Calculated properties

Calculations on CeCoSi2 (space group No. 63) with r2SCAN yield a lattice parameter a of 4.054 Å, a b-axis lattice constant of 16.36 Å and a c-axis lattice parameter of 4.007 Å.
With r2SCAN, we obtain for Bi substituting for S (site 3 of 3) in Zn5S3Te2 (space group R3m) (1 in 12) a lattice parameter a of 4.040 Å, a c-axis lattice parameter of 49.84 Å, a doped-site bond distance d_avg, averaged over the 4 nearest neighbours of 2.610 Å and a ΔV/V (per-atom volumes) of 2.017 %.
With r2SCAN, we obtain for Ca2MgZn4Al3 (space group No. 115) a lattice parameter a of 4.233 Å and a c-axis lattice parameter of 11.18 Å.
Calculations on Pb2SnSTe2 (space group No. 156) with r2SCAN yield a lattice parameter a of 4.448 Å.
With r2SCAN, we obtain for MoFe4Pt (space group No. 216) (remark: doubtful) a lattice parameter a of 6.745 Å.
Calculations on a phosphorus substitutional on nitrogen (P_{N}) (next to 4 Hf and 2 Zr) in Hf2Zr2NbN5 (space group No. 107) (sublattice concentration 1/25) with r2SCAN yield a lattice parameter a of 3.217 Å, a c-axis lattice parameter of 22.94 Å, a doped-site bond distance d_avg, averaged over the 6 nearest neighbours of 2.434 Å and a ΔV/V (per-atom volumes) of 2.178 %.
Calculations on Bi substituting for Ge (9-fold site) in Ta4Pt5Ge5 (space group P1) (1 in 10) with r2SCAN yield a lattice parameter a of 6.103 Å, a b-axis lattice constant of 7.375 Å, a c-axis lattice parameter of 7.341 Å, a doped-site bond distance d_avg, averaged over the 9 nearest neighbours of 2.965 Å and a ΔV/V (per-atom volumes) of 1.936 %.
With r2SCAN, we obtain for a silicon substitutional on aluminum (Si_{Al}) (site 3 of 3) in Ga3Al3As4Sb2 (space group No. 156) (sublattice concentration 1/12) a lattice parameter a of 4.146 Å, a c-axis lattice parameter of 20.18 Å, a doped-site bond distance d_avg, averaged over the 4 nearest neighbours of 2.536 Å and a ΔV/V (per-atom volumes) of 0.304 %.
Calculations on Mg2Ge (space group P31m) with r2SCAN yield a lattice parameter a of 7.080 Å and a c-axis lattice parameter of 4.121 Å.
Calculations on SnGe4Si (space group No. 119) with HSE06 yield a lattice parameter a of 4.089 Å, a c-axis lattice parameter of 17.38 Å, a crystallographic density Dx of 4.998 g/cm³, a ⟨dNN⟩ of 2.482 Å and a shortest distance between non-H atoms of 2.445 Å.
Calculations on Mn2Ni2Co (space group No. 8) with PBEsol yield a lattice parameter a of 4.238 Å, a b-axis lattice constant of 2.446 Å, a c-axis lattice parameter of 10.13 Å, a crystallographic density Dx of 9.139 g/cm³, a ⟨dNN⟩ of 2.430 Å and an average distance d_avg from Ni to the 12 nearest atoms of 2.458 Å.
With r2SCAN, we obtain for an indium substitutional on molybdenum (In_{Mo}) (site 3 of 3) in HfMoN2 (space group No. 149) (sublattice concentration 1/9) a lattice parameter a of 5.175 Å, a c-axis lattice parameter of 5.751 Å, a doped-site bond distance d_avg, averaged over the 6 nearest neighbours of 2.303 Å and a ΔV/V (per-atom volumes) of 1.902 %.
Calculations on Li substituting for Mg in Mg2Rh5CoB2 (space group P4/mbm) (1 in 8) with r2SCAN yield a lattice parameter a of 9.306 Å, a c-axis lattice parameter of 2.891 Å, a doped-site bond distance d_avg, averaged over the 15 nearest neighbours of 2.809 Å and a ΔV/V (per-atom volumes) of -0.498 %.
With r2SCAN, we obtain for a tin substitutional on iridium (Sn_{Ir}) in A15 V3Ir (space group No. 223) (sublattice concentration 1/8) a lattice parameter a of 4.778 Å, a doped-site bond distance d_avg, averaged over the 12 nearest neighbours of 2.735 Å and a ΔV/V (per-atom volumes) of 1.386 %.
With r2SCAN, we obtain for a gallium substitutional on silicon (Ga_{Si}) in CdSnSiO5 (space group No. 15) (sublattice concentration 1/4) a lattice parameter a of 6.783 Å, a b-axis lattice constant of 8.799 Å, a c-axis lattice parameter of 7.361 Å, a doped-site bond distance d_avg, averaged over the 4 nearest neighbours of 1.833 Å and a ΔV/V (per-atom volumes) of 1.828 %.
With r2SCAN, we obtain for a silicon substitutional on indium (Si_{In}) in BaInSnH (space group No. 156) (sublattice concentration 1/9) a lattice parameter a of 4.766 Å, a c-axis lattice parameter of 5.413 Å, an average distance from the dopant site to its nearest neighbor of 1.585 Å and a ΔV/V (per-atom volumes) of -1.008 %.